crystal  space group  case  theory  remark  isotropic ²⁹Si hyperfine coupling a [MHz]  axial ²⁹Si hyperfine coupling b (A∥ = a + 2b) [MHz]
β-silicon nitride  P6_3/m  Ge at the N position (Ge_{N}), charge 0, spin 1/2, on the N site with 3 Si at a mean 1.73 Å, about C3h symmetry, nucleus: Si with 3 N at 1.71 to 1.73 Å and 1 Ge at 2.14 Å, 2.14 Å from the atom with the most spin, mean of 3 alike  r2SCAN on HSE06 geometries  this charge is never the stable one; the isotropic part lacks core polarization  33.7  1.95
4H-SiC  P63mc  N on C's site next to interstitial N, 4H polytype, charge +1, spin 1/2, on the quasi-cubic site of C, about Cs symmetry, nucleus: Si with 1 N at 1.72 Å and 3 C at 1.84 to 1.90 Å, 2.51 Å from the atom with the most spin  DD-PBE0 on HSE06 geometries  the isotropic part lacks core polarization  -71.9  -4.57
Si2N2O  Cmc21  Al on Si's site, charge +1, spin 1, about C1 symmetry, nucleus: Si with 1 O at 1.60 Å and 3 N at 1.70 to 1.77 Å, 1.77 Å from the atom with the most spin, mean of 2 alike  r2SCAN on HSE06 geometries  the isotropic part lacks core polarization  11.0  -0.16
diamond cubic silicon  -  Co interstitial (Co_{i}), charge +1, spin 1, about Td symmetry, nucleus: Si with 4 Si at 2.35 to 2.36 Å, 4.52 Å from the atom with the most spin, mean of 12 alike  r2SCAN on HSE06 geometries  the isotropic part lacks core polarization  -4.10  -0.70
quartz (silicon dioxide)  P3_221  N–P defect pair (N_{O}–P_{Si}), charge -1, spin 1/2, about C1 symmetry, nucleus: Si with 4 O at 1.61 to 1.62 Å, 3.03 Å from the atom with the most spin  hybrid DFT (HSE06)  this charge is never the stable one; the isotropic part lacks core polarization  -26.3  -1.20